DFT results

In2(N2H6)F8·2H2O (P-1)
functional: r2SCAN+rVV10
electron effective mass m_n* (density of states): 0.64 m0
effective conduction band density of states (300 K): 1.3e+19 cm⁻³
ΔE to next CB: 2.38 eV
hole effective mass: 9.5 m0
hole DOS mass m_dh: 11 m0
valence band effective density of states N_v at 300 K: 9e+20 cm⁻³

rhombohedral Mg₂Al₃Sn (R3̄m, rhombohedral)
functional: r²SCAN
Re ε_r at 633 nm wavelength: -28
ε_2 at 633 nm: 32

orthorhombic YPdIn₄ (Cmcm, orthorhombic)
functional: r²SCAN
Y 4d orbital occupancy per atom: 2.0
Y 4d-band center vs. E_F (occupied states): -2.29 eV
Pd 4d orbital occupancy per atom: 9.3
Pd 4d-band center vs. E_F (occupied states): -3.70 eV
In 5s orbital occupancy per atom: 1.1
In 5s-band center vs. E_F (occupied states): -5.90 eV

hexagonal Mg₄IrPdGe₂ (P6̄m2, hexagonal)
functional: r²SCAN
formation energy: -0.50 eV per atom

rhombohedral Na₆Sr₃P₄S₁₆ (R3m, rhombohedral)
functional: HSE06
calculated band gap: 3.47 eV

Mn2CoIr9 (P4/mmm)
functional: r²SCAN
maximum integrated spin magnetization within an atomic sphere: 3.41 Bohr magnetons

CaBiTaO5 (Pbca)
functional: r²SCAN
electron effective mass along c: 0.62 m0
electron effective mass along [100]: 0.72 m0
conduction-band effective mass along b: 1.1 m0

triclinic Ag₈CuF₆ (P1̄, triclinic)
functional: r²SCAN
net magnetization: 0.050 T
DOS spin polarization at E_F: -9 %

tetragonal Y₅MgRu₄ (P4/mmm, tetragonal)
functional: r²SCAN
spectral reflectance R(λ) at 450 nm: 42 %
spectral reflectance R(λ) at 550 nm: 46 %
spectral reflectance R(λ) at 633 nm: 53 %
spectral reflectance R(λ) at 650 nm: 55 %

rhombohedral CuZnSeS (R3m, rhombohedral)
functional: r²SCAN
atomic volume: 19.8 A^3/atom

orthorhombic AgBiPtS₃ (P2₁2₁2₁, orthorhombic)
functional: r²SCAN
VB1–VB2 splitting: 0.14 eV

hexagonal Ti₃FeRh₂Al₃ (P6̄2m, hexagonal)
functional: r²SCAN
EFG V_zz (Ti): 2.91 ×10²¹ V/m²
η_Q(Ti): 0.37
absolute value of eQV_zz/h at the titanium nucleus: 17.4 MHz
highest Ti NQR frequency: 3.68 MHz
EFG V_zz (Fe): 3.29 ×10²¹ V/m²
η_Q(Fe): 0.01

tetragonal AlAsS₄ (I4̄, tetragonal)
functional: r2SCAN+rVV10
EFG V_zz (Al): 1.14 ×10²¹ V/m²
η_Q(Al): 0.00
absolute value of eQV_zz/h at the aluminum nucleus: 4.03 MHz
highest Al NQR frequency: 1.21 MHz
EFG V_zz (As): -0.06 ×10²¹ V/m²
η_Q(As): 0.00

rhombohedral Mg₉Ge₅ (R3̄, rhombohedral)
functional: r²SCAN
C15: -0.8 GPa

orthorhombic Sr₄N₂Cl₅ (Immm, orthorhombic)
functional: r2SCAN+rVV10
electron effective mass m_n* (density of states): 4.8 m0
effective conduction band density of states (300 K): 2.6e+20 cm⁻³
energy of the next same-spin conduction band above the lowest conduction band: 0.75 eV
hole effective mass: 2.4 m0
hole DOS mass m_dh: 3.9 m0
valence band effective density of states N_v at 300 K: 1.9e+20 cm⁻³

cubic SrCa₁₂Ag₆ (Im3̄, cubic)
functional: r²SCAN
bare plasma frequency ω_pl: 2.75 eV
rms electron group velocity at E_F: 3.89 ×10⁵ m/s
product of resistivity and mean free path: 27.1 ×10⁻¹⁶ Ω m²

rhombohedral NaAg₂YCl₆ (R3, rhombohedral)
functional: r2SCAN+rVV10
electron effective mass in the ab plane: 0.44 m0
electron effective mass along c: 0.48 m0

CsSm(SeO3)2 (C2/c)
functional: r2SCAN shifted to the HSE06 gap
principal index of refraction at λ = 589 nm with vibration direction 30° from c: 1.78
index of refraction at 589 nm along a principal axis tilted 49° from a: 1.87
refractive index for 589 nm light polarised parallel to the b-axis: 1.89

monoclinic Ba₃Pd₃Pt (C2/m, monoclinic)
functional: r²SCAN
barium 5d density of states at the Fermi energy per eV per barium atom: 0.30
palladium 4d density of states at the Fermi energy per eV per palladium atom: 0.17
platinum 5d density of states at the Fermi energy per eV per platinum atom: 0.39

tetragonal LaMgCuGa₂ (I4̄m2, tetragonal)
functional: r²SCAN
DOS at the Fermi level: 0.42 per eV per atom

Ti6VMn2 (C2/m)
functional: r²SCAN
calculated band gap: 0.00 eV

hexagonal aluminum vanadate (AlVO₄) (P6₃mc, hexagonal)
functional: HSE06
calculated band gap: 4.95 eV

cubic Dy₃SnC (Pm3̄m, cubic)
functional: r²SCAN
C11: 198 GPa
C12: 35.3 GPa
C44: 61.1 GPa

monoclinic KV₂(PO₄)₃ (Cc, monoclinic)
functional: r2SCAN+U
calculated band gap: 1.07 eV

trigonal RbCaMn₂I₈ (P3̄, trigonal)
functional: r2SCAN+U+rVV10
atomic volume: 41.2 A^3/atom

orthorhombic KTlTe (Pnma, orthorhombic)
functional: r2SCAN+rVV10
atomic volume: 36.0 A^3/atom

VOF2 (P1)
functional: r2SCAN+U shifted to the HSE06 gap
calculated energy difference ΔE (absorption onset minus band gap): 0.03 eV
energy at which direct absorption first reaches 10 per micrometre: 2.87 eV
direct optical absorption coefficient α at λ = 589 nm: 0.00 per μm
limiting efficiency of a 0.5-micrometre-thick solar cell based on the direct absorption spectrum: 7.8 %

monoclinic Sc₂Au₆In (C2/m, monoclinic)
functional: r²SCAN
scandium 3d density of states at the Fermi energy per eV per scandium atom: 0.58
gold 5d density of states at the Fermi energy per eV per gold atom: 0.048
indium 5s density of states at the Fermi energy per eV per indium atom: 0.068
indium 5p density of states at the Fermi energy per eV per indium atom: 0.36

C15H24Cl2FeN24O8 (R3)
functional: r2SCAN+rVV10
Pugh's ratio B/G: 3.80
longitudinal acoustic velocity: 3.34 km s⁻¹
v_t: 1.47 km s⁻¹
average acoustic velocity: 1.66 km s⁻¹
Debye characteristic temperature: 233 K
minimum phonon thermal conductivity: 0.78 W/mK

tetragonal CaFeGe (P4/nmm, tetragonal)
functional: r²SCAN
total magnetic moment per atom: 0.00 Bohr magnetons per atom

cubic Ba₂PdTaO₆ (Fm3̄m, cubic)
functional: r²SCAN
Re ε_r at 633 nm wavelength: 4.0
ε_2 at 633 nm: 0.63

orthorhombic TaNiVS₄ (Imma, orthorhombic)
functional: r²SCAN
S 3p-band center vs. E_F (occupied states): -4.42 eV